Calculated properties

According to GGA-PBEsol, tetragonal SnMnAu2S4 (I-42m, tetragonal) has a calculated VBM–CBM gap of 0.00 eV.
At the GGA-PBE level, trigonal silicon carbide (SiC) (P3m1, trigonal) shows a calculated VBM–CBM gap of 1.74 eV. Experiment gives SiC (α, P63mc) a band gap of 3.03 eV (0 K, indirect).
According to HSE, monoclinic MgSnO2 (Pm, monoclinic) (at 1.5 GPa) has a calculated VBM–CBM gap of 1.52 eV.
According to PBE0@PBE, tetragonal NbTaNa2O6 (P4/mmm, tetragonal) has a calculated VBM–CBM gap of 4.31 eV.
At the rSCAN level, monoclinic Mo3WN4 (C2/m, monoclinic) shows a calculated VBM–CBM gap of 0.00 eV.
At the GGA-PBEsol level, rhombohedral TaZrC2 (R-3m, rhombohedral) (+2.4% uniaxial strain along [0001]) shows a calculated VBM–CBM gap of 0.00 eV.
According to HSE, cubic perovskite sodium niobium oxide has a calculated VBM–CBM gap of 2.88 eV. In the lab, it shows an optical gap of 3.29 eV (cubic, powder, polymerised gel synthesis, UV-visible absorption).
At the HSE06@PBE level, h-BN (P63/mmc) shows a calculated VBM–CBM gap of 4.78 eV. In experiments on BN (P63/mmc), the band gap is 6.4 eV (hexagonal, approximate).